Simulation summary

Sr2PtI (space group P21/m, #11)
functional: GGA-PBEsol
remark: without LO-TO splitting
highest zone-center phonon frequency: 148 cm⁻¹